| Compound | Space group | System | Functional | Remark | Result |
|---|---|---|---|---|---|
| Sc2CoAl8 | P4/mmm, tetragonal | - | HSE06 | - | density of states within about 0.4 eV of the Fermi level 0.270 states/eV per atom |
| FrPtH2 | Cmcm, orthorhombic | - | HISS | - | density of states within about 0.4 eV of the Fermi level 0.151 states/eV per atom |
| Mn4Pt4BiSb3 | P-43m, cubic | - | PBEsol | - | density of states within about 0.4 eV of the Fermi level 0.300 states/eV per atom; spin polarisation near the Fermi level 63.87 %; shear modulus (Hill average) 28.68 GPa; Young's modulus (Hill average) 79.71 GPa; elastic constant C11 146.7 GPa; elastic constant C12 107.5 GPa |
| BaSr2Cu3O6 | C2/m | - | r2SCAN | - | density of states within about 0.4 eV of the Fermi level 0.190 states/eV per atom; highest zone-centre vibration of the computed cell 485.1 cm⁻¹; energy of mixing from SrCuO2 and BaCuO2 in the P4/mmm structure 14.73 meV/atom |
| Ti2SeO | P-62m, hexagonal | - | PBEsol | - | density of states within about 0.4 eV of the Fermi level 0.297 states/eV per atom; highest zone-centre vibration of the computed cell 433.3 cm⁻¹ |
| Ti6MoAlC4 | P-6m2, hexagonal | - | LDA | - | density of states within about 0.4 eV of the Fermi level 0.499 states/eV per atom |
| Ge2SSe3 | P-3m1, trigonal | - | LDA | - | density of states within about 0.4 eV of the Fermi level 0.333 states/eV per atom |
| Pt6SnPb5 | R32 | -2.25% biaxial strain in the (0001) plane, other dimensions held | r²SCAN+SOC | - | density of states within about 0.4 eV of the Fermi level 0.413 states/eV per atom; energy relative to the unstrained cell 18.64 meV/atom; mean in-plane stress, positive in tension -6.461 GPa |
| Zr2VCr | R-3m | - | PBEsol | - | density of states within about 0.4 eV of the Fermi level 1.421 states/eV per atom; spin polarisation near the Fermi level -26.82 %; shear modulus (Hill average) 35.60 GPa; Young's modulus (Hill average) 96.36 GPa; elastic constant C11 152.1 GPa; elastic constant C12 85.59 GPa |
| ScZrGe2As2 | P4mm | - | HSE12s | - | density of states within about 0.4 eV of the Fermi level 0.431 states/eV per atom |
| Ta3NbCr8 | P-4m2 | - | HSE06 | - | density of states within about 0.4 eV of the Fermi level 0.626 states/eV per atom |
| TaNb3Au6 | Amm2 | - | PBEsol | - | density of states within about 0.4 eV of the Fermi level 0.704 states/eV per atom; shear modulus (Hill average) 60.56 GPa; Young's modulus (Hill average) 164.6 GPa; highest zone-centre vibration of the computed cell 203.8 cm⁻¹; energy of mixing from Nb2Au3 and Ta2Au3 in the I4/mmm structure -0.807 meV/atom; Poisson's ratio (Hill average) 0.359 |
| TaNiCoCu3 | R3m | - | r2SCAN | - | density of states within about 0.4 eV of the Fermi level 0.704 states/eV per atom; highest zone-centre vibration of the computed cell 429.2 cm⁻¹; energy of mixing from TaNiCu4 and TaNiCo4 in the F-43m structure 72.89 meV/atom |
| Zr3Ge3Ta2C2 | Fmmm | - | r2SCAN | - | density of states within about 0.4 eV of the Fermi level 0.682 states/eV per atom; highest zone-centre vibration of the computed cell 649.4 cm⁻¹ |
| Mg6NiPtPd4 | I4/mmm, tetragonal | - | optB86b-vdW | - | density of states within about 0.4 eV of the Fermi level 0.311 states/eV per atom; energy of mixing from Mg3PtPd2 and Mg3NiPd2 in the P4/mmm structure -7.530 meV/atom |
| Cd3HgSb4P4 | R3m, rhombohedral | - | HSE06 | doubtful | density of states within about 0.4 eV of the Fermi level 0.335 states/eV per atom |
| Fe2CoGe | C2/m, monoclinic | - | r²SCAN+rVV10 | - | density of states within about 0.4 eV of the Fermi level 0.660 states/eV per atom; spin polarisation near the Fermi level -45.75 %; largest spin moment on one atom 2.873 μB |
| Zr4Se3S | I4mm, tetragonal | - | LAK | - | density of states within about 0.4 eV of the Fermi level 0.563 states/eV per atom |
| V2Mn3 | Fmmm | - | r2SCAN | - | density of states within about 0.4 eV of the Fermi level 0.916 states/eV per atom |
| La6AsP3Se2 | C2, monoclinic | under biaxial strain of +2.4% in the (100) plane | rev-vdW-DF2 | - | density of states within about 0.4 eV of the Fermi level 0.376 states/eV per atom |
| Ag4BC | P4/mmm, tetragonal | - | PBEsol | - | density of states within about 0.4 eV of the Fermi level 0.467 states/eV per atom |
| LaAgIn5 | P4/mmm, tetragonal | - | HSEsol | - | density of states within about 0.4 eV of the Fermi level 0.340 states/eV per atom; shear modulus (Hill average) 25.71 GPa; Young's modulus (Hill average) 67.61 GPa; elastic constant C11 105.0 GPa; elastic constant C12 25.55 GPa; elastic constant C13 45.94 GPa |
| TaPd | P4/nmm, tetragonal | - | r2SCAN | - | density of states within about 0.4 eV of the Fermi level 0.569 states/eV per atom |
| ZrTiPbO2 | Cmcm, orthorhombic | - | optB88-vdW | - | density of states within about 0.4 eV of the Fermi level 0.608 states/eV per atom; spin polarisation near the Fermi level 34.34 %; largest spin moment on one atom 0.706 μB |
| Ta2V4C3N3 | P3m1, trigonal | - | r2SCAN | - | density of states within about 0.4 eV of the Fermi level 0.513 states/eV per atom |
| LaNiON | Pmmm | - | r2SCAN | - | density of states within about 0.4 eV of the Fermi level 0.490 states/eV per atom; highest zone-centre vibration of the computed cell 651.3 cm⁻¹; energy of mixing from LaNiO2 and LaNiN2 in the P4/mmm structure -25.43 meV/atom |
| HfSn3S6Te2 | P3m1, trigonal | - | r²SCAN+D3(BJ)+SOC | - | density of states within about 0.4 eV of the Fermi level 0.172 states/eV per atom |
| NbAg2Au2 | Cm, monoclinic | - | r2SCAN | - | density of states within about 0.4 eV of the Fermi level 0.706 states/eV per atom; highest zone-centre vibration of the computed cell 179.6 cm⁻¹; energy of mixing from NbAu4 and NbAg4 in the I4/m structure -60.48 meV/atom |
| Hf6NbCr2In3 | Cmmm, orthorhombic | - | MS0 | - | density of states within about 0.4 eV of the Fermi level 0.684 states/eV per atom; energy of mixing from Hf2CrIn and Hf2NbIn in the P4/mmm structure 21.10 meV/atom |
| Y2GaSi | Pm | - | PBEsol | doubtful: it relaxed to a cell whose proportions differ from the given one's by over 8% | density of states within about 0.4 eV of the Fermi level 0.645 states/eV per atom; highest zone-centre vibration of the computed cell 305.6 cm⁻¹; energy of mixing from YGa and YSi in the Cmcm structure -19.59 meV/atom |
| Pd2ZnAl | Fm-3m, cubic | - | LDA | - | density of states within about 0.4 eV of the Fermi level 0.379 states/eV per atom |
| Sc4CuAg3 | Im-3m, cubic | - | WC | - | density of states within about 0.4 eV of the Fermi level 0.974 states/eV per atom |